We ran transition-state theory on ωB97M-V//r2SCAN+rVV10 on the reaction Si2H6(g) + H* → Si2H5* + H2(g) (exchange with a surface group; the molecule's Si atom gives one of its own H atoms to the leaving group, and takes the surface's) at a surface Ge atom next to Si on H-covered Si(001)-2×1 (2.36 nm² supercell) (remark: not checked against measurements) and found that its log10(k/s⁻¹) from the adsorbed state at 800 °C is 3.3 and its log10(k/s⁻¹) from the adsorbed state at 1000 °C is 5.0.
When the etch step (*O)3SiF + HF(g) + H2O(g) → (*O)2SiF2 + *OH + H2O(g) (HF breaking the Si-O back bond, with H2O as the proton's relay) on α-cristobalite SiO₂(101) with 4.9 single Si-OH groups per nm² (1.63 nm² supercell) is calculated with transition-state theory on ωB97M-V//r2SCAN+rVV10 with a CCSD(T) cluster correction (remark: r2SCAN+rVV10 missed its lab check on barriers; a lower path may exist; the products lie above the transition state), the log10(k/s⁻¹) from the adsorbed state at 25 °C is -12.6, the log10(k/s⁻¹) from the adsorbed state at 250 °C is -2.4 and the log10(k/s⁻¹) from the adsorbed state at 600 °C is 3.0.